Within ωB97M-V/SMD//B3LYP-D4 with no outer waters, [TiO(C2H4NO2)2(OH)]− in water (distorted octahedral, singlet, ligand bound by 2 amine N and 2 carboxyl O; ligand, in any protonation state: glycinate) is found to have a lowest Wiberg bond order from Ti to the ligand's carboxyl O of 0.37, a highest Wiberg bond order from Ti to the ligand's carboxyl O of 0.46, a lowest Wiberg bond order from Ti to the ligand's amine N of 0.17, a highest Wiberg bond order from Ti to the ligand's amine N of 0.35, a Wiberg bond order from Ti to oxo of 1.83 and a Wiberg bond order from Ti to hydroxide of 0.79.
[Ti(C6H6O7)(OH)(H2O)2] dissolved in water (distorted octahedral, doublet, ligand bound by 1 alcohol OH and 2 carboxyl O, protonated at carboxyl O and coordinated alcohol O; ligand, in any protonation state: citrate) was studied in ωB97M-V/SMD//B3LYP-D4 with no outer waters, where its lowest Wiberg bond order from Ti to the ligand's carboxyl O equals 0.41, its highest Wiberg bond order from Ti to the ligand's carboxyl O equals 0.47, its Wiberg bond order from Ti to the ligand's alcohol OH equals 0.24, its Wiberg bond order from Ti to hydroxide equals 0.96, its lowest Wiberg bond order from Ti to water equals 0.30 and its highest Wiberg bond order from Ti to water equals 0.33.